According to r²SCAN, La2MgPt3Ga4 [P-4m2] has a permittivity at 633 nm (ε1) of -5.2 and a permittivity at 633 nm (ε2) of 13.